Simulation summary

TlCoF6 (R-3, no. 148)
functional: DFT-LDA
remark: doubtful: the average over energy may be far from the value at the Fermi level itself, and can even change the other way
DOS within ~0.2 eV of EF: 0.863 states/eV per atom

Cd2FeHgTe4 (Pmm2, no. 25), +2.25% uniaxial strain parallel to [010]
functional: DFT (r2SCAN)
mean atomic volume: 33.6 Å³/atom

LiHfCoGe (F-43m)
functional: DFT (PBEsol)
remark: doubtful
average electron effective mass: 1.29 m_e

SnGe12C3 (Pm)
functional: DFT (PBEsol)
DOS within ~0.4 eV of EF: 0.167 states/eV per atom

Sc4ZrN5 (I4/m, no. 87)
functional: r2SCAN+SOC
DOS within ~0.2 eV of EF: 0.142 states/eV per atom

C6Br4O6Ru2 (C2/m), +3.6% shear strain between [100] and [010]
functional: r2SCAN+rVV10
remark: doubtful
average electron effective mass: 3.14 m_e

BiSe2 (P-1), at 4 GPa
functional: GAM
remark: doubtful: the gap is so narrow that the bands may be inverted
average electron effective mass: 0.11 m_e

Ga3AlN2P2 (Pm, no. 6)
functional: r2SCAN+D3(BJ)
optical transition energy (median): 5.649 eV

Ag5F4Cl (I4/m)
functional: DFT (r2SCAN)
threshold energy for strong absorption (10 per micrometer): 2.568 eV
R at 589 nm: 16.45 %
refractive index at a wavelength of 589 nm: 2.353
k (589 nm): 0.150
refractive index at a wavelength of 193 nm: 1.709
k (193 nm): 0.720

TaNb2MoS8 (P-6m2)
functional: MS1
remark: doubtful: it includes the strain energy of another functional's geometry
enthalpy of formation: -0.96 eV per atom

Am2O2BrCl (P4mm, no. 99), +3% biaxial strain in (100), no Poisson relaxation
functional: DFT (r2SCAN)
largest local magnetic moment (spin contribution): 6.029 μ_B

AgBC4N4 (silver tetracyanoborate) (P-43m, no. 215)
functional: hybrid DFT (HSE06)
calculated energy gap: 6.07 eV